Simulation summary

compound; space group; method; bulk modulus [GPa]
PdPtAg2O4; P2/m; MACE-MPA-0 (machine-learned potential); 84